* the gas-phase protolysis Hf(NH2)3Cl + NH3 → Hf(NH2)4 + HCl: collision-limit rate theory on ωB97M-V//ωB97X-D3(BJ) (remark: this method missed its lab check on rates; no saddle was found, and the real rate may be far lower) base-10 logarithm of an upper bound on the probability of reaction per collision (100 °C, high-pressure limit) -15.1, base-10 logarithm of an upper bound on the probability of reaction per collision (200 °C, high-pressure limit) -11.8, base-10 logarithm of an upper bound on the probability of reaction per collision (300 °C, high-pressure limit) -9.7, base-10 logarithm of an upper bound on the probability of reaction per collision (400 °C, high-pressure limit) -8.2
* reaction of Nb(OH)₃F₂ with H₂O to form Nb(OH)₄F and HF in the gas phase: collision-limit rate theory on ωB97M-V//ωB97X-D3(BJ) (remark: this method missed its lab check on rates; no saddle was found, and the real rate may be far lower) base-10 logarithm of an upper bound on the probability of reaction per collision (100 °C, high-pressure limit) -6.0, base-10 logarithm of an upper bound on the probability of reaction per collision (200 °C, high-pressure limit) -4.9, base-10 logarithm of an upper bound on the probability of reaction per collision (300 °C, high-pressure limit) -4.1, base-10 logarithm of an upper bound on the probability of reaction per collision (400 °C, high-pressure limit) -3.6
* metathesis reaction Hf(CH₃O)₄ + GeH₄ → HfH(CH₃O)₃ + GeH₃OCH₃ in the gas phase: collision-limit rate theory on ωB97M-V//ωB97X-D3(BJ) (remark: not checked against measurements; no saddle was found, and the real rate may be far lower) base-10 logarithm of an upper bound on the probability of reaction per collision (100 °C, high-pressure limit) -17.6, base-10 logarithm of an upper bound on the probability of reaction per collision (200 °C, high-pressure limit) -13.3, base-10 logarithm of an upper bound on the probability of reaction per collision (300 °C, high-pressure limit) -10.6, base-10 logarithm of an upper bound on the probability of reaction per collision (400 °C, high-pressure limit) -8.6